cubic magnesium fluorotitanate [Fm-3m, no. 225], constrained to the MgHfF6 lattice by HSE06+BSE => binding energy E_b of the lowest-energy direct exciton 3.711 eV, E_X (lowest bright state) 4.276 eV, n(589 nm) with excitonic effects 1.558